Computed values

r²SCAN+rVV10//rev-vdW-DF2 run on SiH4* → SiH3* + H* step on an Rh(111) slab with 2.5 Me-amd per nm² already adsorbed, 1.57 nm² cell, Me-amd: N,N'-dimethylacetamidinate (remark: not checked against measurements; it may split as it lands; a bond is so stretched that an adsorbate may be little more than its pieces; the slab's lower magnetic state isn't used) finished: reaction energy (each species adsorbed separately) = -3.16 eV
rev-vdW-DF2 run on reaction Ti(CH3CH(CH3)O)* → TiO* + CH3CHCH3* on N/Ti-terminated TiN(100) (remark: this method puts whole depositions too far uphill) finished: reaction energy (each species adsorbed separately) = -0.66 eV
r²SCAN+rVV10//rev-vdW-DF2 run on reaction O2* → 2 O* on Ru(10-15) precovered with 2.2 tmm per nm², 1.35 nm² cell, tmm: trimethylenemethane (remark: not checked against measurements; the layer rearranges into a lower form than its reference; an adsorbed state may be short-lived; it may split as it lands; the search may have missed a lower arrangement of the layer) finished: reaction energy (each species adsorbed separately) = -3.86 eV
r²SCAN+rVV10//rev-vdW-DF2 run on Mo(NH2)(HI)I2* → Mo(NH2)I2* + HI* on the Mo/N-terminated β-Mo2N(001) surface (remark: this method puts whole depositions too far uphill; close to its periodic image, so may depend on the cell's size; the program warned about an electronic state) finished: reaction energy (each species adsorbed separately) = -0.31 eV
rev-vdW-DF2 run on reaction NiCl2* + SiCl3* → NiCl* + SiCl4* on Ni/Si-terminated NiSi(010) (axes b < a < c) (remark: this method puts whole depositions too far uphill) finished: reaction energy (each species adsorbed separately) = 0.74 eV
r²SCAN+rVV10//rev-vdW-DF2 run on reaction Al(dmap)I* → AlI* + dmap* on Al-terminated NiAl(100), dmap: 1-dimethylamino-2-propoxide (remark: this method puts whole depositions too far uphill) finished: reaction energy (each species adsorbed separately) = -0.22 eV
rev-vdW-DF2 run on dissociation of adsorbed Al(CH3CH(CH2)CH3)Cl2 into adsorbed AlCl2 and adsorbed CH3CH(CH2)CH3 on Al/Ru-terminated RuAl(110) (remark: this method puts whole depositions too far uphill) finished: reaction energy (each species adsorbed separately) = 0.10 eV
HSE06-D3(BJ)//r²SCAN+rVV10 run on (101) face of α-cristobalite (SiO2) bearing 4.9 single silanols (≡Si–OH) per square nanometre, reaction O-AlMe2* + Me2NNH2 → O-AlMe(NHNMe2)* + CH4 (co-reactant's ligand exchange; following O-H* + AlMe3 → O-AlMe2* + CH4; the grafted Al is bonded to one O and one OH of the surface), calculated in a cell of 1.63 square nanometers (remark: not checked against measurements) finished: reaction energy (from the separated reactants to the separated products, at the best site found) = -1.35 eV, reaction energy (from the separated reactants to the adsorbed products, before desorption) = -0.96 eV
r²SCAN+rVV10//rev-vdW-DF2 run on SiHI3* → SiI3* + H* on Co/Si-terminated CoSi2(110) (remark: not checked against measurements) finished: reaction energy (each species adsorbed separately) = -1.21 eV
RPBE//rev-vdW-DF2 run on *CH2NH2 → *CH2 + *NH2 on the Al-terminated (10-11) facet of Ni2Al3 (remark: not checked against measurements) finished: reaction energy (each species adsorbed separately) = -1.17 eV
rev-vdW-DF2//r²SCAN+rVV10 run on (110) surface of tantalum carrying 0.8 Br per nm² on the terrace, etch step *TaBr + *Br → TaBr2(g) (the Ta is an adatom, and takes Br from the terrace), simulation cell with a 1.23 nm² cross-section parallel to the surface (remark: not checked against measurements; its electronic state is in doubt) finished: reaction energy (to the adsorbed products, before desorption) = 0.25 eV
r²SCAN+rVV10//rev-vdW-DF2 run on reaction Al(C2H5)3I* → Al(C2H5)3* + I* on Al-terminated D023-ZrAl3(110) (remark: this method puts whole depositions too far uphill) finished: reaction energy (each species adsorbed separately) = -0.72 eV
HSE06-D3(BJ)//r²SCAN+rVV10 with a ωB97M-V cluster correction run on H-terminated Ge(111) (one H per surface Ge atom), etch step (*Ge)GeH3 → *GeH + GeH2(g) (GeH2 leaving; once the site has reacted with 2 H2), computational cell spanning 1.25 nm² in the surface plane (remark: r2SCAN+rVV10 missed its lab check on desorption; may include the relief of strain in an etched pit) finished: reaction energy (to the separated products) = 1.78 eV
rev-vdW-DF2 run on the reaction Si3H8* + Br* → SiH3SiH2SiH2* + HBr* on Si-terminated HfSi(210) (axes b < c < a) (remark: not checked against measurements; an adsorbate has partly split) finished: reaction energy (each species adsorbed separately) = 1.21 eV
rev-vdW-DF2//r²SCAN+rVV10 run on a-HfO2 with 6.7 F/nm², etch step *HfF5 + *O + HF(g) + HF(g) → *HfF5-F + *O-H + HF(g) (HF splitting its H-F bond over HfF5 and O, with a second HF as the proton's relay), at a site where one Hf atom starts bonded to F at 1.89, F at 2.06, F at 2.09, F at 2.15, F at 2.16, O at 1.96 Å, 1.19 nm² cell (remark: not checked against measurements; an adsorbed atom ends beneath the surface; one patch of a glass that a learned potential made; one site of one small amorphous model; the surface is metastable, as it has a lower form) finished: reaction energy (from the separated reactants to the separated products, at the best site found) = -0.67 eV
optB88-vdW//rev-vdW-DF2 run on the reaction SiI2* → SiI* + I* on Si-terminated TaSi2(10-12) precovered with 15.7 Si per nm², 1.53 nm² cell (remark: not checked against measurements; the surface itself rearranges; the layer rearranges into a lower form than its reference; the layer is metastable) finished: reaction energy (each species adsorbed separately) = -0.23 eV
PBE0-D3(BJ) on r²SCAN+rVV10 geometries run on a-InGaZnO4, reaction In-O + HF → In-F + H-O of one molecule with one In-O bond, at one 2.1 Å bond picked for a low product, with the attacked In bonded to 5 O, and the leaving O to 2 In and 2 Zn at angles of 101°, 119° and 128° to the bond (remark: the same calculation in r2SCAN+rVV10 missed its lab check on reaction energies; a learned potential made the glass; the search is unsure in glasses with a metal; the molecule falls apart with no barrier; the attacked bond doesn't fully break) finished: reaction energy (from the free gas and the empty glass, negative if favourable) = -1.07 eV
RPBE//r²SCAN+rVV10 run on hydroxylated α-Al2O3(0001) surface bearing 15.3 bridging OH per nm², reaction O-AlMeCl* + O → O-AlCl(CH2)* + OH (hydrogen abstraction by a radical; following O-H* + AlMe2Cl → O-AlMeCl* + CH4; the grafted Al is bonded to one O and two OH of the surface), calculated in a cell of 1.37 square nanometers (remark: not checked against measurements) finished: reaction energy (from the separated reactants to the separated products) = -0.33 eV, reaction energy (from the separated reactants to the adsorbed products, before desorption) = -0.71 eV, desorption energy of the gaseous product = 0.39 eV
PBE0-D3(BJ) on r²SCAN+rVV10 geometries run on a-GeSe2, reaction Se-Se + HBr → Se-Br + H-Se of one molecule with one Se-Se bond, lowest among the bonds of this kind examined (remark: the same calculation in r2SCAN+rVV10 missed its lab check on reaction energies; a learned potential made the glass) finished: reaction energy (from the free gas and the empty glass, negative if favourable) = -0.19 eV
rev-vdW-DF2//r²SCAN+rVV10 run on hydroxylated m-ZrO2(-111) (4.5 bridging OH nm⁻²), reaction O-H* + (O)2Zr(NEtMe)2* → (O)3Zr(NEtMe)* + HNEtMe (later ligand exchange; following O-H* + Zr(NEtMe)4 → O-Zr(NEtMe)3* + HNEtMe and then O-H* + O-Zr(NEtMe)3* → (O)2Zr(NEtMe)2* + HNEtMe; the grafted Zr is bonded to four O of the surface), calculated in a cell of 1.33 square nanometers (remark: not checked against measurements; may be largely strain; the initial surface has a lower form) finished: reaction energy (to the separated products) = 1.32 eV, reaction energy (to the adsorbed products, before desorption) = -0.11 eV
r²SCAN+rVV10//rev-vdW-DF2 run on the reaction cyclo[CH(SiCl3)CHCHCHCH]* → cyclo[CH(SiCl2)CHCHCHCH]* + Cl* on Si-terminated Mo5Si3(110) (remark: not checked against measurements) finished: reaction energy (each species adsorbed separately) = -1.20 eV
RPBE//rev-vdW-DF2 run on elementary step CHCCHC* + * → CCHCC* + H* on Ir(100) (remark: not checked against measurements) finished: reaction energy (each species adsorbed separately) = 0.42 eV
optB88-vdW//rev-vdW-DF2 run on elementary step CH3C(CH2)NH2* → CH3C(CH)NH2* + H* on the Al/Cu-terminated θ-CuAl2(101) surface (remark: not checked against measurements) finished: reaction energy (each species adsorbed separately) = -0.04 eV
rev-vdW-DF2 on r²SCAN+rVV10 geometries run on amorphous SnO2, reaction Sn-O + CH3OH → Sn-OCH3 + H-O of one molecule with one Sn-O bond, at one 1.92 Å bond picked for a low transition state, with the attacked Sn bonded to 6 O, and the leaving O to 2 Sn at an angle of 140° to the bond (remark: the same calculation in r2SCAN+rVV10 missed its lab check on reaction energies; a learned potential made the glass; other bonds change too; the search is unsure in glasses with a metal; the attacked bond doesn't fully break) finished: reaction energy (from the free gas and the empty glass, negative if favourable) = 0.86 eV